Simulation summary

compound, space group, functional, result
yttrium gallium aluminum nitride (YGaAl2N4), "C2/m, monoclinic", r2SCAN, calculated minimum direct band gap 2.444 eV
ScMnSi, Pnma, MVS, total magnetic moment per atom 0.00 μB/atom